Computed values

crystal	theory	remark	energy of the substitutional B above the most stable state of B there [eV]	energy of the interstitial B above the most stable state of B there [eV]
boron diffusion along the (11-21)[1-100] symmetric tilt grain boundary in hexagonal close-packed ruthenium	r2SCAN	this method missed its lab check	0.29	0.00